Simulation summary

With r2SCAN+rVV10, we obtain for trigonal Mo$_{3}$TaSe$_{6}$Te$_{2}$ [P3m1, trigonal] an a of 3.398 Å and a c of 26.62 Å.